Calculated properties

crystal & case & theory & remark & result \\
\hline
the reaction CH3CCCCH* → CH2CCCCH* + H* on Mo(110) & - & RPBE//rev-vdW-DF2 & - & activation barrier relative to the adsorbed reactant 0.73 eV; transition-state energy referenced to the vapor-phase reactant -3.46 eV \\
CCCHO* → CCCO* + H* on Ru(10-15) & - & r²SCAN+rVV10//rev-vdW-DF2 & the same calculation in rev-vdW-DF2 missed its lab check & activation barrier relative to the adsorbed reactant 0.62 eV \\
CCHCHCCCH2CH2CO(a) → CH2CH2CCCHCHC(a) + CO(a) on the iridium (211) surface & - & rev-vdW-DF2 & this method missed its lab check & activation barrier relative to the adsorbed reactant 0.82 eV \\
reaction Hhfac* → hfac* + H* on Rh(211) & Hhfac: hexafluoroacetylacetone (enol), hfac: hexafluoroacetylacetonate & rev-vdW-DF2 & this method missed its lab check & activation barrier relative to the adsorbed reactant 0.89 eV; transition-state energy referenced to the vapor-phase reactant -1.28 eV \\